First-principles data

- 2×1-reconstructed Si(100) slab with both atoms of every dimer singly H-terminated, Cl atom (bonded to Si of the surface) of adsorbed atomic Cl, adsorbate coverage of 0.85 per nm²: r2SCAN ΔSCF on r2SCAN+rVV10 geometries (remark: not checked against measurements; a bond of the surface opens) chemical shift ΔE_b of the chlorine 2p3/2 binding energy relative to chlorine bonded to hydrogen in HCl vapour -3.42 eV, Cl 2p3/2 BE shift, initial-state part (reference: Cl bonded to H in gas-phase HCl) -0.26 eV, screening contribution to the Cl 2p3/2 binding energy shift with respect to Cl bound to H in gaseous HCl -3.16 eV
- hydroxylated m-ZrO2(-111) slab with 4.5 bridge-bonded OH per nm² of surface, Cl atom (bonded to Ti, and to Zr of the surface; one of 2 alike) of intact adsorbed TiCl4, adsorbate coverage of 0.75 per nm²: PBEsol ΔSCF on r2SCAN+rVV10 geometries (remark: not checked against measurements; a bond of the surface opens) chemical shift ΔE_b of the chlorine 2p3/2 binding energy relative to chlorine bonded to titanium in TiCl4 vapour -2.68 eV